Task: estimate the PET-MAD-S 1.6 (machine-learned potential) result for Sr2Ca3Zn2 in C2/m.
Answer: heat of formation -0.12 eV atom⁻¹

Q: What does hybrid DFT (HSE06) give for monoclinic SrAu6Ga2 in C2/m?
A: The average DOS within approximately ±0.4 eV of the Fermi level is 0.296 states/eV per atom.

Task: estimate the DFT (r2SCAN) result for the (110) surface of monoclinic Ba3Ga2 in C2/c (6.1 Å film).
Answer: vacuum work function 2.20 eV

Q: What does DFT-LDA give for Pb incorporated on the Sn sublattice in orthorhombic CaCuSn in Pnma (1 in 8) (remark: doubtful: it includes the strain energy of another functional's geometry)?
A: The ΔE_sub is 0.49 eV.

Task: estimate the HISS result for a freestanding sheet of tetragonal TiTe in P4/nmm (2 layers).
Answer: vacuum work function 3.93 eV

Task: estimate the optB88-vdW result for Pt substituting for Ni in Ru2NiB2 in P4/mbm (1 in 8) (remark: doubtful: it includes the strain energy of another functional's geometry).
Answer: ΔE_sub 0.90 eV

Q: What does hybrid DFT (HSE06) give for neutral antisite Pb on the Sn sublattice in trigonal MgPbSnS3 in P3m1 (24-atom cell, from the pure elements)?
A: The energy of formation is -0.43 eV.

Q: What does r2SCAN+SOC give for neutral H at an interstitial site in tetragonal Pt5GaAs in P4/mmm (28-atom cell, from the pure elements)?
A: The energy of formation is 2.23 eV.